CaCo3O(PO4)3 (space group P2_1/m, no. 11) by r2SCAN+U -> volume per atom 11.7 Å3/atom